| crystal | symmetry | case | theory | remark | result |
|---|---|---|---|---|---|
| Ga3AlN3As | P3m1 | substitutional C impurity at the N site (site 3 of 3), 1 out of 12 | PBE | doubtful | near-Fermi-level density of states (DOS, window half-width ≈ 0.4 eV) 0.085 states/eV per atom |
| TiMoN | I4_1md | - | PET-OMat-S (machine-learned potential) | - | Voigt–Reuss–Hill shear modulus 75.24 GPa; VRH-averaged elastic modulus E 200.9 GPa; elastic stiffness c11 386.7 GPa; elastic stiffness c12 160.8 GPa; elastic stiffness c13 141.2 GPa; elastic stiffness c33 235.2 GPa |
| C54 TiGe2 | - | (100)-oriented surface, t_film = 7.4 Å | PET-OMat-S (machine-learned potential) | - | surface formation energy 1.46 J/m² |
| TiWO5 | Pmn2_1 | (100)-oriented surface, t_film = 5.7 Å | LDA | - | electron affinity 5.57 eV |